Calculated properties

1. an N vacancy near the interface of Si3N4 on the polar faces of GaN, 4.0 Å into the amorphous Si3N4 from interface 2, the N face, (000-1), of GaN against Si3N4, at a site bonded to 3 Si: TASK (remark: one site in one model; a metastable level in HSE06; the same calculation in HSE06 missed its lab check) energy of the +2/+1 transition level relative to the valence-band edge of GaN 0.77 eV